Simulation summary

## [Rh(NO₃)(H₂O)₅]²⁺(aq), octahedral, singlet, ligand bound by 1 O; ligand, in any protonation state: nitrate
ωB97M-V/SMD//B3LYP-D4 with no outer waters results
partial charge on Rh from IAO population analysis: 1.43 e
IAO charge on the NO₃ ligand: -0.63 e
IAO group charge averaged over the water ligands: 0.24 e
highest IAO charge on any H atom: 0.456 e